Computed values

[rev-vdW-DF2] GaN5O14 [I-4], +4.5% biaxial strain parallel to (001), zero out-of-plane strain: energy relative to the unstrained structure = 2.383 meV per atom, avg. in-plane stress (+ = tension) = 1.188 GPa
[rigid-ion Morse (force field)] ZnMgO2 [Pmmn]: V/N = 9.3 A^3/atom
[PBEsol] LaSi2NbO8 [I-4m2], under biaxial strain of +2.4% in the (100) plane: V/N = 12.2 A^3/atom
[PBEsol] corundum-type In2O3 [R-3c], +3.6% biaxial strain parallel to (0001), zero out-of-plane strain: directionally averaged hole effective mass (harmonic mean) = 2.672 m_e, energy relative to the unstrained structure = 40.79 meV per atom, avg. in-plane stress (+ = tension) = 12.73 GPa